Crystal; Space group; Case; Theory; D(E) averaged from about 0.2 eV below to about 0.2 eV above EF [states/eV per atom]
BaLaNi₂As₂; P3̄m1, no. 164; (112̄0) surface plane, thickness t = 4.1 Å; r²SCAN; 0.880